First-principles data

With PBEsol, we obtain for the (11$\bar{2}$0) surface plane of MgScPd$_{4}$Sn$_{2}$ (R$\bar{3}$m, No. 166) (film 6.8 angstroms in thickness) (remark: doubtful) a density of states N(E) averaged over approximately E$_{F}$ ± 0.2 eV of 0.507 states/eV per atom. Calculations on the (001) surface plane of Ca$_{4}$IrZn (C2/c, No. 15) (film 8.2 angstroms in thickness) with PBEsol yield a density of states N(E) averaged over approximately E$_{F}$ ± 0.2 eV of 0.879 states/eV per atom. Calculations on Ag3Cu2 (I4/mmm) with HSE12s yield a density of states N(E) averaged over approximately E$_{F}$ ± 0.2 eV of 0.225 states/eV per atom. With r²SCAN, we obtain for a (100) surface slab of ZrMnPt$_{2}$ (approximately 8 Å thick, with Ti on the outermost Mn sites) a density of states N(E) averaged over approximately E$_{F}$ ± 0.2 eV of 0.731 states/eV per atom, a spin polarization near E$_{F}$ of -17.13 % and a max. atomic spin moment m$_{s}$ of 3.901 μB. With optPBE-vdW, we obtain for a (10$\bar{1}$0) surface slab of Nb$_{6}$CN$_{2}$ (approximately 9 Å thick, indexed in the ordered unit cell, with Ta on the outermost Nb sites) a density of states N(E) averaged over approximately E$_{F}$ ± 0.2 eV of 0.696 states/eV per atom. Calculations on the (010) surface plane of MgPt$_{2}$Si$_{2}$ (C2/m, No. 12) (film 6.8 angstroms in thickness) with r²SCAN yield a density of states N(E) averaged over approximately E$_{F}$ ± 0.2 eV of 0.430 states/eV per atom. Calculations on the (010) surface plane of ZrPd$_{2}$Si$_{2}$ (Cmc2$_{1}$, No. 36) (film 16.8 angstroms in thickness) with PBEsol yield a density of states N(E) averaged over approximately E$_{F}$ ± 0.2 eV of 0.490 states/eV per atom. With PBEsol, we obtain for the (100) surface plane of RhPt$_{5}$ (Cmmm, No. 65) (film 3.9 angstroms in thickness) (remark: doubtful) a density of states N(E) averaged over approximately E$_{F}$ ± 0.2 eV of 1.614 states/eV per atom. Calculations on Pd$_{4}$Au$_{5}$ (I4/mmm, No. 139) with HSE06 yield a density of states N(E) averaged over approximately E$_{F}$ ± 0.2 eV of 0.271 states/eV per atom. Calculations on the (10-10) surface of Mg3Y3PtPd2 (P-62m) (6.3 Å film) with PBEsol yield a density of states N(E) averaged over approximately E$_{F}$ ± 0.2 eV of 0.731 states/eV per atom. Calculations on Ba5Ga (P4/mmm) with LDA yield a density of states N(E) averaged over approximately E$_{F}$ ± 0.2 eV of 1.262 states/eV per atom. Calculations on a (010) surface slab of Mg$_{3}$In$_{2}$Ga (thickness ≈ 14 Å, indexed as {110} in the underlying tetragonal cell, Al substituted for the outermost Ga) with HISS (remark: doubtful) yield a density of states N(E) averaged over approximately E$_{F}$ ± 0.2 eV of 0.343 states/eV per atom. With PBEsol, we obtain for the (010) surface plane of Au$_{7}$Ag$_{5}$ (C2/m, No. 12) (film 8.6 angstroms in thickness) (remark: doubtful) a density of states N(E) averaged over approximately E$_{F}$ ± 0.2 eV of 0.345 states/eV per atom. With WC, we obtain for TiPdNiSn (F-43m) a density of states N(E) averaged over approximately E$_{F}$ ± 0.2 eV of 0.643 states/eV per atom and a mean magnitude of the group velocity on the Fermi surface of 3.150 10⁵ m/s. Calculations on the (110) surface of TiNbMnRu (F-43m) (6.5 Å film) with r²SCAN (remark: doubtful) yield a density of states N(E) averaged over approximately E$_{F}$ ± 0.2 eV of 0.788 states/eV per atom, a spin polarization near E$_{F}$ of -26.51 % and a max. atomic spin moment m$_{s}$ of 3.619 μB. Calculations on a sheet of HfNbSn2S8 (Pm) (1 layer) with HSE06+D3(BJ) yield a density of states N(E) averaged over approximately E$_{F}$ ± 0.2 eV of 0.304 states/eV per atom.